Computed values

At the level of a mean-field microkinetic model on r²SCAN+rVV10//rev-vdW-DF2 (worse than guessing on published processes), the Rh(hfac)(CO)<sub>2</sub>/HCOOH thermal ALD process for Rh on Rh(111) (doses: 10 Pa for 2 s then 100 Pa for 10 s, with 5 s purges, hfac: hexafluoroacetylacetonate) (remark: this model missed its lab check; the model has no sink for the precursor's carbon, so any that stays limits growth; the slab's lower magnetic state isn't used; no growth of Rh, with solid C favoured; that may be false, as this functional puts deposition too far uphill) shows a net Rh growth per cycle at 200 °C of 0.0068 atoms/nm².
According to transition-state theory on PBEsol, a single Bi adatom at an A step (with a square microfacet) of Ti(0001) (remark: the same calculation in r2SCAN+rVV10 missed its lab check on barriers) has a hopping rate per path for step descent at 25 °C of 0.00014 s⁻¹, a hopping rate per path for step descent at 100 °C of 0.24 s⁻¹, a hopping rate per path for step descent at 250 °C of 1100 s⁻¹ and a hopping rate per path for step descent at 400 °C of 130000 s⁻¹.
According to ωB97M-V/SMD//B3LYP-D4, the SiH<sub>2</sub>(OH)-H + CH3CO3H reaction (Si–H oxidation, aqueous) (with 3 extra water molecules treated explicitly, 1 mol L⁻¹ etchant, oxidation via a multistep mechanism) (remark: this method missed its lab check) has a gas-phase electronic contribution to ΔG‡ at 25 °C of 65.6 kJ mol⁻¹, a solvation part of ΔG<sub>act</sub> (continuum model, T = 25 °C) of -15.2 kJ mol⁻¹, a zero-point component ΔE<sub>ZPE</sub> of the Gibbs activation energy at 25 °C of 1.3 kJ mol⁻¹, a thermal contribution to the activation enthalpy (excluding zero-point energy) at 25 °C of -0.7 kJ mol⁻¹ and an entropic barrier −TΔS‡ at 25 °C of 47.2 kJ mol⁻¹.
According to PBEsol + Kubo-Greenwood, non-crystalline Ti<sub>72</sub>B<sub>18</sub>N<sub>10</sub> (melt-quenched, static structure) (remark: the same calculation in r2SCAN missed its lab check on glasses; a learned potential made the glass) has a residual resistivity of 176 μΩ-cm.